First-principles data

- B adsorbed on Sc-terminated ScSi(010), c < a < b setting, B coverage 1.7 nm⁻², lowest-energy site: rev-vdW-DF2 vertical offset of B above the highest atoms of the clean substrate 1.11 angstrom, B–Si NN distance 1.93 angstrom, QTAIM charge of B -1.67 e